{"formula": "monoclinic BaPTe3", "sg": "P21/c", "xc": "HSE06", "calculated direct gap Eg^dir [eV]": 1.92, "calculated band gap with SOC [eV]": 1.72}
{"formula": "hexagonal TiSb", "sg": "P6/mmm", "xc": "r2SCAN", "volumetric mass density [g cm⁻³]": 6.45, "signed distance to the hull of all other phases (positive above) [meV atom⁻¹]": 46, "E_coh per atom [eV per atom]": 4.14, "density of states at the Fermi energy [per eV per atom]": 0.60}
{"formula": "monoclinic Zn2(NO3)Cl3", "sg": "C2", "xc": "r2SCAN+rVV10", "E_form [eV per atom]": -1.00}
{"formula": "tetragonal LaPdSn3", "sg": "I4mm", "xc": "r2SCAN", "logarithmic average phonon frequency ω_log in r2SCAN [meV]": 8.3, "λep⟨(ħω)²⟩ with the r²SCAN functional [meV²]": 37}